DFT results

formula  symmetry  system  functional  remark  result
Ni3Cu5  Cm  +2.25% biaxial strain in the (001) plane, other dimensions held  PBE  doubtful  density of states within about 0.2 eV of the Fermi level 0.809 states/eV per atom
ZnGa2  I4/mcm  -  PET-OMAD-S (machine-learned potential)  -  formation energy 0.02 eV/atom
EuCo2As2  #139  -  PW91  -  largest spin moment on one atom 6.648 μB
orthorhombic copper diselenide  -  +1.6% biaxial strain in the (001) plane, other dimensions held  PBEsol  -  mean distance to the nearest neighbour 2.429 Å; shortest distance from Se to its first shell of neighbours 2.372 Å; longest distance from Se to its first shell of neighbours 2.573 Å
strontium zirconium oxide (SrZrO3)  #74  -  SevenNet-0 (machine-learned potential)  -  energy relative to the Pm-3m structure -49.27 meV/atom
BaPtSn  #187  -  WC  -  density of states within about 0.2 eV of the Fermi level 0.806 states/eV per atom
h-boron nitride  -  -2% uniaxial strain along [11-20]  rev-vdW-DF2  -  electron effective mass 0.53 m_e
PbMn3V4O12  Im-3  on the lattice of CaMn3V4O12  PBE  -  density of states within about 0.4 eV of the Fermi level 0.421 states/eV per atom; spin polarisation near the Fermi level 78.54 %; largest spin moment on one atom 3.910 μB